{"compound": "PtLi8", "space_group": "#139", "system": "-2.4% biaxial strain in the (001) plane", "method": "SCAN+rVV10", "electronic density of states near the Fermi level (within about 0.2 eV) [states/eV per atom]": 0.384}
{"compound": "wolframite-type NiMoO4", "space_group": "#13", "system": "+1.6% uniaxial strain along [010]", "method": "GGA-PBEsol", "volume per atom [Å^3/atom]": 10.3}
{"compound": "ZrSnSi4CGe5", "space_group": "#146", "method": "MACE-MPA-0 (machine-learned potential)", "remark": "doubtful: it relaxed to a cell whose proportions differ from the given one's by over 8%", "volume per atom [Å^3/atom]": 19.4}
{"compound": "chalcopyrite CuAlSe2", "space_group": "#122", "system": "-1% uniaxial strain along [001]", "method": "SCAN", "total energy per atom referenced to zero strain [meV/atom]": 0.390, "uniaxial stress (+ tensile, − compressive) [GPa]": -0.559}